Crystal; Symmetry; Case; Functional; Remark; Surface energy [J/m2]
orthorhombic CrRuB₄; Pmma; (001) surface, NM calculation; DFT-r2SCAN; -; 2.7
Rb3AsTe3; C2/c; (001) surface; r²SCAN+rVV10; -; 0.3
AgGeSbS3; P21/c; (111) surface; DFT-r2SCAN; -; 0.2
tetragonal Fe₈Co₃Cu; P4/mmm; (001) surface; DFT-r2SCAN; -; 2.4
tetragonal CuBe₂GaTe₄; I4̄; (100) surface; r²SCAN+rVV10; -; 0.9
cubic ZrB₁₂; Fm3̄m; (100) surface; DFT-r2SCAN; -; 2.6
rhombohedral Tl₂BiInSe₄; R3̄m; (0001) surface; DFT-r2SCAN; may be polar; 0.4
cubic Lu₃GaN; Pm3̄m; (110) surface; DFT-r2SCAN; -; 1.5